{"compound": "atomic O adsorbed on amorphous SiO2 with 4.1 Si-CH3 per nm²", "system": "coverage 0.69 per nm², reacted: CH3O (with CH3 from the surface, on Si)", "method": "r2SCAN+rVV10", "remark": "not checked against measurements; one small patch, and a learned potential made the glass; other products may be lower", "energy change on reactive adsorption of the gas-phase molecule (negative if exothermic) [eV]": -5.38}
{"compound": "Cl2 adsorbed on Si(100)-(2×1) with one NH2 and one H per dimer, all NH2 on the same side of the row", "system": "coverage 0.85 per nm², reacted: split into Cl (on Si) and Cl (unbound), 1 Cl-Cl bond opened", "method": "ωB97M-V//r2SCAN+rVV10", "remark": "not checked against measurements; other products may be lower", "energy change on reactive adsorption of the gas-phase molecule (negative if exothermic) [eV]": -3.77}